First-principles data

| Formula | Symmetry | System | Theory | Remark | Thermal conductivity (lattice part, 200 K) [W/m·K] | Thermal conductivity (lattice part, 400 K) [W/m·K] | Thermal conductivity (lattice part, 600 K) [W/m·K] |
|---|---|---|---|---|---|---|---|
| 4H-SiC | P63mc, #186 | vanadium at the Si position, 1×10²⁰ defects per cm³ on Si k sites of the 4H polytype, -1 charge state, 2 unpaired electrons each, excluding scattering by free carriers, orientationally averaged | HSE06 (partly with r2SCAN force constants) + T-matrix and Boltzmann transport | the same calculation in r2SCAN missed its lab check on dopants that give free carriers; the defect's scattering is probably a little low; leaves out scattering by the defect's spin or reorientation; from a small supercell, whose images affect the defect strongly | 410 | 167 | 111 |